Calculated properties

vacancy-ordered double perovskite Rb2SnBr6 (space group Fm-3m)
functional: r2SCAN+rVV10
Bader partial charge averaged over Rb sites: 0.87 e
Bader partial charge averaged over Sn sites: 1.80 e
Bader partial charge averaged over Br sites: -0.59 e

Ag2CuFeF7 (space group C2/c)
functional: r2SCAN+U
Bader partial charge averaged over Ag sites: 0.82 e
Bader partial charge averaged over Cu sites: 1.45 e
Bader partial charge averaged over Fe sites: 2.14 e
Bader partial charge averaged over F sites: -0.75 e

CaAu2Al5 (space group Immm)
functional: r2SCAN
Bader partial charge averaged over Ca sites: 1.43 e
Bader partial charge averaged over Au sites: -3.50 e
Bader partial charge averaged over Al sites: 1.11 e

Ba2Ti3O8 (space group C2/m)
functional: r2SCAN
Bader partial charge averaged over Ba sites: 1.62 e
Bader partial charge averaged over Ti sites: 2.32 e
Bader partial charge averaged over O sites: -1.27 e

TiAgB (space group R3m)
functional: r2SCAN
Bader partial charge averaged over Ti sites: 1.34 e
Bader partial charge averaged over Ag sites: -0.43 e
Bader partial charge averaged over B sites: -0.92 e

Nb3InSn (space group P21/m)
functional: r2SCAN
Bader partial charge averaged over Nb sites: 0.35 e
Bader partial charge averaged over In sites: -0.42 e
Bader partial charge averaged over Sn sites: -0.63 e

V6MoGe (space group Cmmm)
functional: r2SCAN
Bader partial charge averaged over V sites: 0.37 e
Bader partial charge averaged over Mo sites: -0.94 e
Bader partial charge averaged over Ge sites: -1.25 e

Zr4GaN2 (space group Cmcm)
functional: r2SCAN
Bader partial charge averaged over Zr sites: 1.42 e
Bader partial charge averaged over Ga sites: -1.74 e
Bader partial charge averaged over N sites: -1.97 e

C14H20AuNS (space group P-1)
functional: r2SCAN+rVV10
Bader partial charge averaged over N sites: -1.50 e
Bader partial charge averaged over H sites: 0.02 e
Bader partial charge averaged over Au sites: 0.24 e
Bader partial charge averaged over C sites: 0.08 e
Bader partial charge averaged over S sites: -0.23 e

Ba3Pd4P4 (space group C2/m)
functional: r2SCAN
Bader partial charge averaged over Ba sites: 1.29 e
Bader partial charge averaged over Pd sites: -0.32 e
Bader partial charge averaged over P sites: -0.65 e

La2YMg6 (space group P6/mmm)
functional: r2SCAN
Bader partial charge averaged over La sites: 0.45 e
Bader partial charge averaged over Y sites: 0.74 e

Y5PTe5 (space group C2/m)
functional: r2SCAN+rVV10
Bader partial charge averaged over Y sites: 1.77 e
Bader partial charge averaged over P sites: -2.07 e
Bader partial charge averaged over Te sites: -1.35 e

Ca3Ni6Pd2Pt (space group R-3m)
functional: r2SCAN
Bader partial charge averaged over Ca sites: 1.34 e
Bader partial charge averaged over Ni sites: -0.27 e
Bader partial charge averaged over Pd sites: -0.57 e
Bader partial charge averaged over Pt sites: -1.27 e

La4IrAsS2 (space group P2/m)
functional: r2SCAN+rVV10
Bader partial charge averaged over La sites: 1.62 e
Bader partial charge averaged over Ir sites: -1.88 e
Bader partial charge averaged over As sites: -1.71 e
Bader partial charge averaged over S sites: -1.44 e

CaAgSeBr (space group R-3m)
functional: r2SCAN+rVV10
Bader partial charge averaged over Ag sites: 0.29 e
Bader partial charge averaged over Ca sites: 1.53 e
Bader partial charge averaged over Se sites: -1.04 e
Bader partial charge averaged over Br sites: -0.79 e

CaLaCuAl7 (space group P4mm)
functional: r2SCAN
Bader partial charge averaged over Ca sites: 1.37 e
Bader partial charge averaged over La sites: 1.30 e
Bader partial charge averaged over Cu sites: -2.27 e
Bader partial charge averaged over Al sites: -0.06 e